formula  space group  method  result
NbW$_{3}$CN$_{3}$  P3m1, No. 156  PBEsol  mean density of states in a window of roughly ±0.2 eV centred on E$_{F}$ 0.383 states/eV per atom
BiCuCoSn  P3m1, No. 156  PBEsol  ρλ perpendicular to the c-axis 9.190 10⁻¹⁶ Ω m²; ρ$_{0λ}$ along c 20.45 10⁻¹⁶ Ω m²